At the ωB97M-V/SMD//B3LYP-D4 level, the aqueous oxidation of the Si-H bond of Si(OSiH3)3-H (a cluster model of silicon's native oxide) by H2O2 with H3O⁺ (multi-step oxidation pathway, 3 extra explicit waters, 1 mol L⁻¹ pre-associated etchant) (remark: this method missed its lab check) shows a Gibbs energy change ΔG for forming the prereaction complex from the separated reactants at 25 °C of 30.3 kJ mol⁻¹, a Gibbs energy change at 25 °C on going from the separated reactants to transition state 1 (Si-O formation accompanied by 2 H transfers) of 87.3 kJ mol⁻¹, a ΔG of the adduct intermediate with respect to the separate reactants at 25 °C of 79.5 kJ mol⁻¹, a Gibbs energy of the second transition state relative to the separated reactants (H-O forms, Si-H breaks, O-O breaks and 2 H transfers, 25 °C) of 122.7 kJ/mol and a Gibbs energy ΔG of the post-reactive complex relative to the reactants at infinite separation (25 °C) of -438.0 kJ mol⁻¹. According to r2SCAN+rVV10, boron-doped wurtzite AlN (4.17% of cation sites) ((0001) film, εxx = εyy = -1%, single SQS cell (Al46B2N48)) has a mean Z* of Al normal to the c axis of 2.53 e, an average Born effective charge of Al along the c axis of 2.68 e, a mean Z* of B normal to the c axis of 2.37 e, an average Born effective charge of B along the c axis of 2.35 e, a mean Z* of N normal to the c axis of -2.52 e and an average Born effective charge of N along the c axis of -2.67 e.